Crystal	Symmetry	System	Theory	Remark	Result
hexagonal La2O3	P-3m1, No. 164	(V_{O} + Hf_{La}) complex, charge -3, spin 1, on the O site with 4 La at a mean 2.39 Å, about Cs symmetry, nucleus: La with 6 O at 2.38 to 3.01 Å, with the most spin	DD-PBE0 on HSE06 geometries	the ground state is unsure	net spin on the atom (in its Voronoi cell) 0.384 electrons
zinc blende Si0.5Ge0.5	-	(F_{i} + B_{Ge}) complex, an ordered alloy, charge -1, spin 1/2, about Cs symmetry, nucleus: Si with 4 Ge at 2.36 to 2.41 Å, 2.36 Å from the atom with the most spin, mean of 2 alike	DD-PBE0 on HSE06 geometries	this charge is never the stable one; probably depends on the cell's size	net spin on the atom (in its Voronoi cell) 0.044 electrons
4H-SiC	-	(C_{i} + Ga_{Si}) complex, 4H polytype, charge 0, spin 1/2, on the quasi-cubic site of Si, about Cs symmetry, nucleus: Si with 5 C at 1.84 to 1.98 Å, 1.97 Å from the atom with the most spin	r2SCAN on HSE06 geometries	-	net spin on the atom (in its Voronoi cell) 0.044 electrons
zinc-blende GaP	F-43m	Zn on Ga's site next to interstitial H, charge -1, spin 1/2, about Cs symmetry, nucleus: Ga with 4 P at 2.37 to 2.58 Å, with the most spin	PBEsol on HSE06 geometries	this charge is never the stable one	net spin on the atom (in its Voronoi cell) 0.225 electrons
rutile SnO2	P42/mnm	In on Sn's site, charge 0, spin 1/2, about Cs symmetry, nucleus: Sn with 6 O at 2.06 to 2.08 Å, 4.78 Å from the atom with the most spin, mean of 2 alike	r2SCAN on HSE06 geometries	-	net spin on the atom (in its Voronoi cell) -0.001 electrons
Si2N2O	Cmc2_1, No. 36	Co_{Si}, charge -1, spin 2, about C1 symmetry, nucleus: Si with 1 O at 1.59 Å and 3 N at 1.73 to 1.74 Å, 3.16 Å from the atom with the most spin	r2SCAN on HSE06 geometries	-	net spin on the atom (in its Voronoi cell) 0.014 electrons
corundum (Al2O3)	-	Ag_{Al}, charge 0, spin 1, about C3 symmetry, nucleus: Ag with 6 O at 2.04 to 2.13 Å, part of the defect and with the most spin	r2SCAN on HSE06 geometries	-	net spin on the atom (in its Voronoi cell) 0.809 electrons
HfO2	Pca21	W on Hf's site, charge +1, spin 1/2, about C1 symmetry, nucleus: Hf with 7 O at 2.02 to 2.24 Å, 3.39 Å from the atom with the most spin	r2SCAN on HSE06 geometries	the electron may be partly the host's own	net spin on the atom (in its Voronoi cell) 0.007 electrons
α-quartz SiO2	-	(Cu_{i} + Hf_{Si}) complex, charge 0, spin 1/2, about C1 symmetry, nucleus: Si with 4 O at 1.59 to 1.62 Å, 4.72 Å from the atom with the most spin	HSE06	this charge is never the stable one	net spin on the atom (in its Voronoi cell) 0.002 electrons; net s spin on the atom (in its PAW sphere) 0.001 electrons; net p spin on the atom (in its PAW sphere) 0.001 electrons
ZB GaAs	-	Pd_{Ga}, charge 0, spin 3/2, about Td symmetry, nucleus: Ga with 4 As at 2.45 Å, 6.92 Å from the atom with the most spin, mean of 12 alike	DD-PBE0 on HSE06 geometries	the ground state is unsure	net spin on the atom (in its Voronoi cell) 0.001 electrons
tetragonal TiSrO3	I4/mcm, No. 140	W_{Ti}, charge +1, spin 1/2, about C1 symmetry, nucleus: Ti with 6 O at 1.89 to 2.00 Å, 3.92 Å from the atom with the most spin	r2SCAN on HSE06 geometries	some of the distortion may be the host's own	net spin on the atom (in its Voronoi cell) 0.086 electrons
rutile GeO2	P42/mnm	Cu on Ge's site, charge -2, spin 1/2, about C2h symmetry, nucleus: Ge with 6 O at 1.83 to 1.96 Å, 3.38 Å from the atom with the most spin, mean of 2 alike	DD-PBE0 on HSE06 geometries	-	net spin on the atom (in its Voronoi cell) 0.002 electrons
ordered Hf0.5Zr0.5O2	Pc, No. 7	(Y_{Hf} + W_{Hf}) complex, polar orthorhombic phase, Hf and Zr in alternate (001) planes, charge 0, spin 1/2, about C1 symmetry, nucleus: Zr with 7 O at 2.02 to 2.27 Å, 3.41 Å from the atom with the most spin	PBEsol on HSE06 geometries	-	net spin on the atom (in its Voronoi cell) 0.014 electrons
β-Si3N4	-	Re_{Si}, charge +1, spin 1, about Cs symmetry, nucleus: Si with 4 N at 1.71 to 1.76 Å, 2.93 Å from the atom with the most spin	DD-PBE0 on HSE06 geometries	-	net spin on the atom (in its Voronoi cell) 0.012 electrons
c-Si	-	(Te_{Si} + Au_{Si}) complex, charge 0, spin 1/2, about Cs symmetry, nucleus: Si with 4 Si at 2.32 to 2.36 Å, 3.84 Å from the atom with the most spin, mean of 2 alike	r2SCAN on HSE06 geometries	-	net spin on the atom (in its Voronoi cell) 0.020 electrons
monoclinic ZrO2	-	(Y_{Zr} + Nb_{Zr}) complex, charge +1, spin 1/2, about C1 symmetry, nucleus: Nb with 7 O at 1.89 to 2.28 Å, part of the defect, 3.69 Å from the atom with the most spin	HSE06	-	net spin on the atom (in its Voronoi cell) -0.002 electrons; net d spin on the atom (in its PAW sphere) -0.002 electrons
wurtzite AlN	-	(N_{i} + Sc_{Al}) complex, charge +2, spin 1/2, about Cs symmetry, nucleus: Sc with 6 N at 2.00 to 2.34 Å, part of the defect, 2.33 Å from the atom with the most spin	HSE06	-	net spin on the atom (in its Voronoi cell) 0.019 electrons; net s spin on the atom (in its PAW sphere) -0.001 electrons; net p spin on the atom (in its PAW sphere) -0.001 electrons; net d spin on the atom (in its PAW sphere) 0.015 electrons
bixbyite Y2O3	-	Zn_{Y}, charge +2, spin 3/2, on the Y site with 6 O at a mean 2.28 Å, about C3 symmetry, nucleus: Y with 6 O at 2.22 to 2.33 Å, 2.3 Å from the atom with the most spin, mean of 3 alike	HSE06	a lower, rearranged state exists; the ground state is unsure	net spin on the atom (in its Voronoi cell) -0.007 electrons; net s spin on the atom (in its PAW sphere) -0.002 electrons; net p spin on the atom (in its PAW sphere) -0.004 electrons; net d spin on the atom (in its PAW sphere) -0.009 electrons; net f spin on the atom (in its PAW sphere) 0.002 electrons
C	Fd-3m, No. 227	(V_{C} + O_{C}) complex, charge +1, spin 1/2, about Cs symmetry, nucleus: C with 4 C at 1.54 to 1.57 Å, 4.39 Å from the atom with the most spin, mean of 2 alike	r2SCAN on HSE06 geometries	may be spin-contaminated	net spin on the atom (in its Voronoi cell) -0.028 electrons
wurtzite GaN	-	(Ge_{Ga} + Fe_{Ga}) complex, charge 0, spin 2, about C1 symmetry, nucleus: Fe with 4 N at 2.02 to 2.10 Å, part of the defect and with the most spin	HSE06	-	net spin on the atom (in its Voronoi cell) 3.644 electrons; net s spin on the atom (in its PAW sphere) 0.022 electrons; net p spin on the atom (in its PAW sphere) 0.064 electrons; net d spin on the atom (in its PAW sphere) 3.448 electrons
zircon-type HfSiO4	-	(Ti_{Hf} + Si_{Hf}) complex, charge -1, spin 1/2, about Cs symmetry, nucleus: Ti with 7 O at 1.97 to 2.21 Å, part of the defect and with the most spin	HSE06	-	net spin on the atom (in its Voronoi cell) 0.920 electrons; net s spin on the atom (in its PAW sphere) 0.006 electrons; net p spin on the atom (in its PAW sphere) 0.007 electrons; net d spin on the atom (in its PAW sphere) 0.891 electrons
Ge-I	-	(F_{i} + V_{Ge}) complex, at the measured lattice, charge -1, spin 1, about Cs symmetry, nucleus: Ge with 4 Ge at 2.45 to 2.48 Å, 6.68 Å from the atom with the most spin, mean of 2 alike	DD-PBE0 on HSE06 geometries	the ground state is unsure; probably depends on the cell's size	net spin on the atom (in its Voronoi cell) 0.023 electrons
BN	F-43m	Ti on B's site, charge -1, spin 1, about Td symmetry, nucleus: Ti with 4 N at 1.89 Å, part of the defect and with the most spin	HSE06	-	net spin on the atom (in its Voronoi cell) 1.578 electrons; net s spin on the atom (in its PAW sphere) 0.014 electrons; net p spin on the atom (in its PAW sphere) 0.010 electrons; net d spin on the atom (in its PAW sphere) 1.565 electrons